DFT results

r²SCAN gives cubic AlCr5Se8 (space group F-43m, No. 216) an energy of formation of -0.9 eV per atom.
r2SCAN+rVV10 gives tetragonal KSn2Br5 (space group I4/mcm, No. 140) an energy of formation of -1.1 eV per atom.
r2SCAN+rVV10 gives orthorhombic Sr2OI2 (space group Ibam, No. 72) an energy of formation of -2.4 eV per atom.
r²SCAN predicts that FeAsSe (space group P21/c) has an energy of formation of -0.2 eV per atom.